We ran r2SCAN+rVV10 on (Zn, Hf)-codoped w-Al₀.₇₅Sc₀.₂₅N with Zn on 2.08% and Hf on 2.08% of cation sites (fully relaxed Al₃₄Sc₁₂HfZnN₄₈ supercell, one special quasi-random structure) and found that its average QTAIM atomic charge of Al is 2.50 e.